Simulation summary

compound, system, theory, remark, ΔE_r averaged over coverage from 0 to this value [eV]
"originally adsorbate-free Ge(100) with buckled dimer rows in p(2×2) order, with 12.5 I nm⁻² added by adsorption", "reaction I(g) → I(surface), lateral cell area of 1.28 nm²", r2SCAN+rVV10, "this method missed its lab check on metals; a lower structure may exist; a rebuilt layer, which a real surface needn't reach", -2.04